DFT-PBEsol run on monoclinic Nb-Co-Rh compound Nb6Co5Rh (space group C2/m) (remark: doubtful: the cell and its end members may not have kept one structure) finished: ΔH_mix relative to NbRh (P2/m) and NbCo (P2/m) = 10.75 meV/atom